Simulation summary

| Crystal | Symmetry | System | Theory | Remark | Formation energy (EF = Eg/2) [eV] |
|---|---|---|---|---|---|
| Sc(TeO3)F | Pnna | H interstitial defect (H_{i}), in the growth environment that most promotes this defect | r2SCAN with HSE06 band edges | - | 0.83 |
| Cu3NbSe2S2 | Cmm2 | F substitutional on S (FS), in the growth environment that most promotes this defect | r2SCAN with HSE06 band edges | - | 2.05 |
| Ga2SiSe | I-42d | vacant Se site (VSe), in the growth environment that most promotes this defect | r2SCAN with HSE06 band edges | further charges may be stable | 2.19 |
| Ba2DySbO6 | Fm-3m | vacant O site (VO), in the growth environment that most promotes this defect | r2SCAN with HSE06 band edges | further charges may be stable | 1.52 |
| CdBeTe2 | I-42d | vacant Cd site (VCd), in the growth environment that most promotes this defect | r2SCAN+rVV10 with HSE06 band edges | - | 0.16 |
| Rb2Mg5As4 | Cmcm | Se substitutional on As (SeAs), 8f position, fractional coordinates 0, 0.27, 0.1, synthesis conditions most favouring the defect | r2SCAN+rVV10 with HSE06 band edges | - | 0.13 |
| NdBi2O4Br | P4/mmm | Sn substitutional on Bi (SnBi), in the growth environment that most promotes this defect | r2SCAN with HSE06 band edges | - | 1.34 |
| kyanite (Al2SiO5) | P-1 | P on Si's site, site 2i at 0.21 0.7 0.07, in the growth that favours it most | r2SCAN with HSE06 band edges | - | 0.48 |